Simulation summary

HSE06 predicts that inverse spinel NiFe2O4 in Imma has a phonon mean free path at 50% cumulative lattice thermal conductivity at 300 K (BTE, HSE06) of 192.6 nm and a four-phonon scattering fraction for heat-carrying phonons at 300 K (BTE, HSE06) of 4.4 %. r2SCAN gives alpha-quartz-type GaAsO4 a lattice thermal conductivity along the most conductive direction at 300 K (BTE, r2SCAN) of 5.96 W/mK. r2SCAN predicts that the (110) orthorhombic Hf2NbIn surface in Cmcm, orthorhombic has a workfunction of 4.1 eV. rev-vdW-DF2 predicts that rhombohedral La2C in R-3m, rhombohedral (nonmagnetic calculation) has a ρ_calc of 5.94 g cm⁻³ and a D(EF) of 0.662 per eV per atom.